DFT results

When TiCo8 (I4/mmm, tetragonal) is calculated with MEAM (force field) (remark: without LO-TO splitting), the highest Γ-point phonon frequency is 291 cm⁻¹.
When La5AgS8 (I-4, tetragonal) is calculated with PBEsol, the calculated E_gap is 1.40 eV.
When CsZnIrCl6 (P312, trigonal) is calculated with HSE06 (remark: doubtful), the effective mass of electrons is 4.79 mₑ.
When ScGaBr6 (Fm-3m, cubic) is calculated with HSE06, the effective mass of electrons is 0.24 mₑ.
When Ba3Nb2SnO9 (P-3m1) is calculated with r2SCAN, the density of states within about 0.4 eV of the Fermi energy is 0.291 states/eV per atom.
We ran PBEsol on CaZnBiSb (I4/mmm, tetragonal) (remark: without LO-TO splitting) and found that its highest Γ-point phonon frequency is 179 cm⁻¹.
When CoPtNi2Si5 (Imm2) is calculated with TM (remark: doubtful: it includes the strain energy of another functional's geometry), the E_f is -0.42 eV/atom.
When KAgMnCl6 (P312) is calculated with SCAN+rVV10 (remark: doubtful), the effective mass of electrons is 4.31 mₑ.
We ran HSE06+D3(BJ) on CH7N7O4 (Pc) (-3% biaxial strain in the (001) plane, other dimensions held) (remark: doubtful: the cell isn't fully relaxed) and found that its effective mass of electrons is 5.46 mₑ.
We ran optB88-vdW on CrAl5 (P-62m, hexagonal) and found that its magnetization M is 0.18 μB/atom.
We ran PET-OMat-S (machine-learned potential) on Sr3Al (P4/mmm) and found that its bulk modulus K is 16 GPa.
When Mg2Mn2S3Se (Cm, monoclinic) (+2% uniaxial strain along [001]) is calculated with PBEsol, the effective mass of electrons is 1.39 mₑ.
When Ti4CN (I-4m2, tetragonal) is calculated with N12, the average volume per atom is 12.5 A^3/atom.
When TiPtPb (F-43m) is calculated with PBEsol+DMFT, the calculated E_gap is 0.73 eV.
When zinc-blende CoN is calculated with rMS-RPBEl, the reflectance at 589 nm is 66.91 %, the n(589 nm) is 2.540, the extinction coefficient at 589 nm is 4.263, the n(193 nm) is 1.262 and the extinction coefficient at 193 nm is 1.656.
When SrHg2InBi (C2/m, monoclinic) (-1% biaxial strain in the (010) plane) is calculated with BEEF-vdW, the strain energy is 0.751 meV atom⁻¹ and the average in-plane stress (tensile positive) is -0.388 GPa.
When Cd4ZnS5 (I-4m2) is calculated with r2SCAN, the harmonic average of the effective mass of holes over crystal directions is 0.371 mₑ and the median ħω of optical transitions is 6.290 eV.
We ran LDA+U+SOC on a sheet of AmOBr (+0.75% biaxial strain in its plane) and found that its magnetization M is 1.87 μB/atom.
When TiTaW4 (F-43m, cubic) is calculated with SevenNet-0 (machine-learned potential), the lowest q = 0 optical phonon frequency ν_opt (minus sign if imaginary) is 36.51 cm⁻¹.
When Ti3IrNi3Si5 (R3m, rhombohedral) (+1% biaxial strain in the (0001) plane) is calculated with r2SCAN, the lattice parameter along the a axis is 3.933 Å, the unit-cell parameter c is 40.02 Å, the crystal density is 6.060 g/cc, the average nearest-neighbor distance is 2.382 Å, the minimum first-shell coordination distance d_min of Si is 2.323 Å and the longest Si bond length in the first coordination shell is 2.989 Å.
We ran BEEF-vdW on MnRh7 (Fm-3m, cubic) (remark: doubtful: it includes the strain energy of another functional's geometry) and found that its E_f is -0.05 eV/atom.
When Zr3S4Te2 (P3m1, trigonal) is calculated with r2SCAN (remark: doubtful: it includes the strain energy of another functional's geometry), the E_f is -1.54 eV/atom.
We ran mBJ on Be4ZnTe5 (I-4m2, tetragonal) and found that its calculated minimum direct energy gap is 2.563 eV.
When TaW2AlC2 (P63/mmc) is calculated with r2SCAN, the average volume per atom is 12.6 A^3/atom.
When AlBN2 (P21/m, monoclinic) is calculated with r²SCAN+D3(BJ), the density of states within about 0.2 eV of the Fermi energy is 0.166 states/eV per atom.
When Li3ZnSc8Ni4 (I4/mmm, tetragonal) is calculated with PET-OMat-S (machine-learned potential), the E_f is -0.26 eV/atom.
When ordered BeS0.5Se0.5 (I-42d, tetragonal) (-3% biaxial strain in the (100) plane, other dimensions held) is calculated with GLLB-SC, the calculated minimum direct energy gap is 4.035 eV.
When VSn2PtS8 (P-3m1, trigonal) (spins ferromagnetic) is calculated with rev-vdW-DF2, the calculated E_gap is 0.00 eV.
We ran TASK on CdAl2O4 (P21/m, monoclinic) (-1% biaxial strain in the (001) plane) and found that its calculated minimum direct energy gap is 4.153 eV.
We ran PET-OMat-S (machine-learned potential) on CoIr4Zn (P4/mmm, tetragonal) and found that its shear modulus (VRH average) is 125.6 GPa, its VRH Young's modulus is 321.0 GPa, its C11 is 481.8 GPa, its C12 is 115.2 GPa, its C13 is 158.3 GPa and its C33 is 354.9 GPa.
We ran r2SCAN on Ti3MoPd2 (P-3m1) (at 12 GPa) and found that its average volume per atom is 14.6 A^3/atom.
When Ti2CrIr2NiAl2 (P-4m2, tetragonal) is calculated with PBEsol, the crystal density is 9.965 g/cc, the average nearest-neighbor distance is 2.580 Å, the lattice parameter along the a axis is 4.234 Å, the unit-cell parameter c is 5.994 Å and the mean Al-site bond distance (CN = 8) is 2.594 Å.